{"formula": "YPt6Ga", "sg": "P4/mmm", "case": "neutral Ga-on-Y antisite, 32-atom cell", "xc": "r2SCAN meta-GGA", "density of states within about 0.4 eV of the Fermi energy [states/eV per atom]": 0.565}